Simulation summary

Compound	Space group	Case	Functional	Remark	Result
Co3Ir2Si5	C2/m	-1.6% uniaxial strain along [100]	DFT-r2SCAN	-	longest distance from Ir to its first shell of neighbours 2.815 Å; mean transverse strain 0.639 %
Cr5NiS8	P2/m	-	DFT-r2SCAN	-	magnetic moment 1.22 μB/atom
Cd2SeTe	P-4m2	+3% uniaxial strain along [100], other dimensions held	DFT-PBEsol	-	calculated band gap 0.29 eV
Ir3Se2Te4	C2/m	+1.5% uniaxial strain along [100]	PET-OMat-S (machine-learned potential)	-	energy relative to the unstrained cell 2.027 meV/atom; uniaxial stress, positive in tension 1.899 GPa
BAl2N2As	P3m1	-	DFT-PBEsol	-	volume 11.7 Å³/atom
CaCu2Si2	I4/mmm	at 16 GPa	v2-sregTM	-	calculated band gap 0.00 eV
C7H7BrN2S	P-1	at 3 GPa	HSE06+D3	-	longest distance from Br to its first shell of neighbours 1.875 Å; change in volume -15.32 %
HfScIr2	Pm-3m	-	DFT-r2SCAN	-	volume 17.1 Å³/atom
PdCrSe4	P2/m	spins alternating (010) planes	r2SCAN+rVV10	doubtful: it includes the strain energy of another functional's geometry	energy relative to the ferromagnetic start 34.67 meV per Cr atom
C9H7As3	P-1	at 2 GPa	rVV10	without LO-TO splitting	highest zone-center phonon 3133 cm-1
InSeCl7	P1	-	SG4	doubtful: it includes the strain energy of another functional's geometry	formation energy -0.63 eV/atom
FeRuZn6	Cmcm	+0.75% shear strain between [010] and [001]	DFT-PBEsol	-	magnetic moment 0.00 μB/atom
SrRu2O6	P-31m	-	PET-OMAD-S+D3(BJ) (machine-learned potential)	-	volume 13.1 Å³/atom
InGeSb	R3m	-	MS1	-	density of states within about 0.2 eV of the Fermi level 0.399 states/eV per atom; mean Fermi velocity 9.513 10⁵ m/s
Ba2PdNiSb2	P-6m2	-	DFT-HSE06	doubtful: the cells may be in different spin or electronic states, so their differences needn't come from the stated change	magnetic moment 0.05 μB/atom
Tl2LiCrH6	P-3m1	-	DFT-PBEsol	-	bulk modulus 20 GPa